| Compound | Space group | Theory | Result |
|---|---|---|---|
| CuIrTaO6 | P4_2nm, #102 | r2SCAN shifted to the HSE06 gap | refractive index at long wavelengths 3.52; electronic permittivity 12.4; refractive index at 589 nm 2.81; birefringence at long wavelengths 0.535; birefringence at 589 nm 1.018; onset of direct absorption at 1 per μm 1.53 eV |
| PbCd2MnCl8 | P2/m, #10 | r2SCAN+U+rVV10 shifted to the HSE06 gap | refractive index at long wavelengths 1.93; electronic permittivity 3.72; refractive index at 589 nm 1.98; birefringence at long wavelengths 0.049; birefringence at 589 nm 0.053; Abbe number 26 |